Calculated properties

rearranged form of bare monoclinic HfO2(001), then modified (added HCl: 0.9 per nm²), recoil ejection of OH from the surface, COM kick to OH along the outward normal, E_recoil = 7.646 eV, 2 O-Hf bonds to slab, group's O at depth 0.94 Å from topmost atom, A_cell = 1.06 nm², T = 0 K, one run by r2SCAN molecular dynamics → magnetic moment within the OH's atomic spheres (at 73.22 fs) 0.53 μB